Computed values

B-α CsSnI3 | PBE+D3 | E_form -1.28 eV per atom
Mg5CdO6 (P2/m) | MACE-MPA-0 (machine-learned potential) | E_form -2.51 eV per atom
Fe2CoNi (P4/mmm) | DFT-PBEsol | E_form 0.04 eV per atom
PdFe2 (P63/mmc) | SevenNet-l3i5 (machine-learned potential) | E_form 0.06 eV per atom
YBi2 (Cmce) | MACE-MPA-0 (machine-learned potential) | E_form -0.57 eV per atom
NbSiC2 (P3m1), P3m1 order with 38% unlike pairs | PET-OMAD-S (machine-learned potential) | E_form 0.08 eV per atom
Na2H2PCl (Pm) | PBE+D3(BJ) | E_form -0.65 eV per atom
SnSi7C8 (P3m1) | DFT-PBE | E_form -0.06 eV per atom